1. a shorted capacitor of polar (Pca21) ZrO2 (001) between SrO-ended SrVO3(001) electrodes, 8 cation planes thick, cubic perovskite SrVO3 strained to fit the film, abrupt single-domain model, polarization counted from cubic fluorite, planes counted from the interface that the polarization points away from: r2SCAN+rVV10 (remark: not checked against measurements; the electrode is strained by up to 6.3%) DOS at the Fermi level in cation layer 7 0.00027 per eV per cation, DOS at the Fermi level in cation layer 8 0.0080 per eV per cation
2. T-phase (P4mm) KNbO3 (001) layer between two grounded Ag (001) contacts, 16 cation planes thick, ending in NbO2 below and KO above, fcc Ag strained to fit the film, abrupt single-domain model, polarized toward the top interface, planes counted from the interface that the polarization points away from: r2SCAN+rVV10 (remark: not checked against measurements) DOS at the Fermi level in cation layer 7 0.0034 per eV per cation, DOS at the Fermi level in cation layer 8 2.3e-05 per eV per cation, DOS at the Fermi level in cation layer 9 4.9e-05 per eV per cation, DOS at the Fermi level in cation layer 10 3.9e-07 per eV per cation, DOS at the Fermi level in cation layer 11 9.3e-06 per eV per cation, DOS at the Fermi level in cation layer 12 1.8e-07 per eV per cation
3. short-circuited Ru(0001)/wurtzite AlN(0001)/Ru(0001) capacitor, 10 cation planes thick, hcp Ru strained to fit the film, abrupt single-domain model, planes counted from the interface that the polarization points away from: r2SCAN+rVV10 (remark: not checked against measurements) DOS at the Fermi level in cation layer 7 2.4e-05 per eV per cation, DOS at the Fermi level in cation layer 8 0.00035 per eV per cation, DOS at the Fermi level in cation layer 9 0.0034 per eV per cation, DOS at the Fermi level in cation layer 10 0.0098 per eV per cation
4. a shorted capacitor of tetragonal (P4mm) PbTiO3 (001) between Pt(001) electrodes, 17 cation planes thick, ending in TiO2, fcc Pt strained to fit the film, abrupt single-domain model, with Sn in place of all the outermost cations at its top interface, polarized toward the top interface, planes counted from the interface that the polarization points away from: r2SCAN+rVV10 (remark: not checked against measurements) DOS at the Fermi level in cation layer 7 1.1e-05 per eV per cation, DOS at the Fermi level in cation layer 8 9.8e-05 per eV per cation, DOS at the Fermi level in cation layer 9 0.00013 per eV per cation, DOS at the Fermi level in cation layer 10 0.0015 per eV per cation, DOS at the Fermi level in cation layer 11 0.0011 per eV per cation, DOS at the Fermi level in cation layer 12 0.014 per eV per cation
5. shorted MIM capacitor with a wurtzite AlN(0001) dielectric and Ir(001) electrodes, MFM stack with abrupt interfaces, single-domain FE of 8 cation layers, FCC iridium strained to the FE lattice, first layer at the contact with P directed away from the metal: r2SCAN+rVV10 (remark: not checked against measurements) DOS at the Fermi level in cation layer 7 0.0045 per eV per cation, DOS at the Fermi level in cation layer 8 0.012 per eV per cation
6. shorted MIM capacitor with a wurtzite Al0.67Sc0.33N(0001) dielectric and Al(111) electrodes, 8 cation planes thick, ordered alloy with zigzag chains of the rarer cation, fcc Al strained to fit the film, abrupt single-domain model, with 1/3 N added for each outermost cation at its top interface, polarized toward the top interface, planes counted from the interface that the polarization points away from: r2SCAN+rVV10 (remark: not checked against measurements; an electrode reconstructed) DOS at the Fermi level in cation layer 7 0.0038 per eV per cation, DOS at the Fermi level in cation layer 8 0.039 per eV per cation
7. a shorted capacitor of wurtzite Al0.67Sc0.33N (0001) between Ti-ended TiN(111) electrodes, 8 cation planes thick, ordered alloy with zigzag chains of the rarer cation, at -1% biaxial strain, rock-salt TiN strained to fit the film, abrupt single-domain model, planes counted from the interface that the polarization points away from: r2SCAN+rVV10 (remark: not checked against measurements; the electrode is strained by up to 6.5%) DOS at the Fermi level in cation layer 7 0.0060 per eV per cation, DOS at the Fermi level in cation layer 8 0.020 per eV per cation
8. a shorted capacitor of polar (Pca21) Hf0.5Zr0.5O2 (001) between N-ended MoN(0001) electrodes, 8 cation planes thick, ordered alloy, NiAs-type MoN strained to fit the film, abrupt single-domain model, polarization counted from cubic fluorite, planes counted from the interface that the polarization points away from: r2SCAN+rVV10 (remark: not checked against measurements; the electrode is strained by up to 8.1%; an electrode reconstructed) DOS at the Fermi level in cation layer 7 0.00058 per eV per cation, DOS at the Fermi level in cation layer 8 0.0089 per eV per cation